{"compound": "gaseous HOCl", "system": "name: hypochlorous acid", "method": "ωB97M-V//ωB97X-D3(BJ)", "Cl 3p character of the added electron's orbital in the dissociated anion [%]": 98, "⟨r²⟩^(1/2) of the extra electron's orbital in the dissociated anion [Å]": 1.2}
{"compound": "gaseous CH2ClCH2Cl", "system": "name: 1,2-dichloroethane", "method": "ωB97M-V//ωB97X-D3(BJ)", "Cl 3p character of the added electron's orbital in the dissociated anion [%]": 68, "C 2p character of the added electron's orbital in the dissociated anion [%]": 29, "⟨r²⟩^(1/2) of the extra electron's orbital in the dissociated anion [Å]": 2.1}
{"compound": "gaseous SnCl4(OH2)", "system": "name: aquatetrachlorotin", "method": "ωB97M-V//ωB97X-D3(BJ)", "Cl 3p character of the added electron's orbital in the dissociated anion [%]": 49, "Sn 5s character of the added electron's orbital in the dissociated anion [%]": 35, "Sn 5p character of the added electron's orbital in the dissociated anion [%]": 12, "⟨r²⟩^(1/2) of the extra electron's orbital in the dissociated anion [Å]": 2.3}